DFT results

formula & space group & theory & result \\
\hline
triclinic C$_9$H$_{14}$CdN$_3$NaO$_{10}$ & #2 & DFT-HSE06 & computed smallest direct gap 6.36 eV; computed band-gap energy (incl. SOC) 6.28 eV \\
AgPtSbO6 & P-31c & DFT-HSE06 & computed smallest direct gap 0.61 eV \\
tetragonal ZnGa$_2$SiAs$_4$ & #121 & DFT-HSE06 & computed smallest direct gap 1.69 eV; computed band-gap energy (incl. SOC) 1.61 eV \\
trigonal NiGa$_2$Se$_4$ & #164 & r2SCAN+rVV10 & computed smallest direct gap 1.06 eV \\
NaYI4 & P2/m & DFT-HSE06 & computed smallest direct gap 3.24 eV; computed band-gap energy (incl. SOC) 2.89 eV; computed minimum direct band gap with spin-orbit coupling 2.89 eV \\
KBiVBr6 & P-31c & DFT-HSE06 & computed smallest direct gap 3.10 eV; computed band-gap energy (incl. SOC) 2.14 eV \\
monoclinic Li$_4$GeSiO$_6$ & #5 & DFT-HSE06 & computed smallest direct gap 7.45 eV; computed band-gap energy (incl. SOC) 7.21 eV \\
orthorhombic Sr$_2$MnSb$_2$ & #62 & r2SCAN+rVV10 & computed smallest direct gap 1.13 eV; computed band-gap energy (incl. SOC) 0.90 eV \\